BN (boron nitride) (space group Cmc2₁) (under +1% of biaxial strain in the (11-20) plane) was studied in PBEsol, where its lattice parameter a equals 2.537 Å, its lattice parameter b equals 4.448 Å and its lattice constant c equals 4.247 Å.

Within LDA, a (010)-oriented Cd₂ZnSeTe₂ surface (space group Imm2) (4.3 Å film) is found to have a VBM depth below vacuum of 5.34 eV.

ordered Al₀.₂In₀.₄Ga₀.₄Sb (space group P1) was studied in PBE+D3(BJ) (remark: doubtful: it includes the strain energy of another functional's geometry), where its mixing enthalpy with respect to C2 In₃Ga₂Sb₅ and C2 Al₃Ga₂Sb₅ equals 1.188 meV/atom.

Within PBEsol, the (010) face of Ta₂O₅ (tantalum(V) oxide) (space group Cmmm) (13.1 Å film) is found to have a VBM depth below vacuum of 5.67 eV.

The (100) surface of Si2CGe (space group Pmn21) (10.0 Å film) was studied in PBE, where its electron affinity χ equals 4.46 eV.

Within r2SCAN, the point defect Cr_Pt in Sn₂PtS₅Se (space group P3m1) (1 in 4) is found to have a maximum spin magnetic moment on a single atom of 3.027 μ_B.

A (100)-oriented film of ordered Zr₀.₅Ti₀.₅Si (about 10 Å thick (on the ordered crystal's own axes), with Nb for the outermost Zr) was studied in PBEsol, where its DOS within ~0.2 eV of E_F equals 0.539 states/eV per atom.

Within PBEsol, P substituting for Si (site 1 of 7) in SnSi7 (space group P3m1) (1 in 28) is found to have a DOS within ~0.4 eV of E_F of 0.169 states/eV per atom.

The (001) surface of RhCo (space group C2/m) (3.9 Å film) was studied in r2SCAN, where its calculated VBM–CBM gap equals 0.00 eV.

Within PBEsol, Cl substituting for Te in a sheet of HfSeTe (1 in 12) is found to have a calculated electronic gap between occupied and empty levels of 0.000 eV.

Within optB88-vdW, the point defect Pb_Al (next to 1 Co) in CoAg₃Al₆ (space group P3m1) (1 in 18) (remark: doubtful: it includes the strain energy of another functional's geometry) is found to have a substitution energy E_sub of 1.53 eV.

a (100)-oriented tetragonal diplatinum silicide surface (5.9 Å film) was studied in LDA, where its DOS within ~0.2 eV of E_F equals 0.371 states/eV per atom.